First-principles data

One impact of a neutral 50 eV Ar atom on Si(100)-(2×1):Br with one Br per dimer Si atom (55° from the surface normal, b = 1.80 Å from Br (2.1 Å above the top) and b = 1.84 Å from Br (2.1 Å above the top), T_slab = 0 K, depth below the uppermost host atom, negative above) was studied in r2SCAN molecular dynamics (remark: one trajectory, not a mean), where its distance of the incident particle from the nearest target atom 304.5 fs into the simulation equals 4.29 Å. Within r2SCAN molecular dynamics, one impact of a neutral 25 eV Cl atom on rearranged form of amorphous Si3N4 with F and NH (incident along the normal, on a line that passes 1.77 Å from H 0.7 Å above the top and 1.30 Å from N at the top, slab at 0 K, depths below the host's highest atom, negative above it) (remark: one trajectory, not a mean; a learned potential made the glass) is found to have a distance of the incident particle from the nearest target atom 0.8 fs into the simulation of 3.03 Å, a distance of the incident particle from the nearest target atom 6.1 fs into the simulation of 2.53 Å, a distance of the incident particle from the nearest target atom 11.5 fs into the simulation of 2.14 Å, a distance of the incident particle from the nearest target atom 16.9 fs into the simulation of 1.81 Å, a distance of the incident particle from the nearest target atom 23.4 fs into the simulation of 1.69 Å and a distance of the incident particle from the nearest target atom 31.1 fs into the simulation of 1.61 Å.